Simulation summary

Compound & Symmetry & Functional & Remark & Result \\
\hline
La$_2$O$_2$BrI & P4mm & PBEsol & doubtful: it relaxed to a cell whose proportions differ from the given one's by over 8% & maximum zone-centre vibrational frequency of the computational cell 521.5 cm⁻¹ \\
Cu$_2$AlInW$_4$O$_{16}$ & C2 & HSE06 & - & maximum zone-centre vibrational frequency of the computational cell 937.8 cm⁻¹; mixing enthalpy with respect to C2/c CuInW$_2$O$_8$ and C2/c CuAlW$_2$O$_8$ 11.14 meV/atom \\
Mg2PbSe3 & C2/m & HSE06 & - & maximum zone-centre vibrational frequency of the computational cell 299.9 cm⁻¹ \\
CuAuAg$_4$ & C2/m & EAM (force field) & - & maximum zone-centre vibrational frequency of the computational cell 185.9 cm⁻¹ \\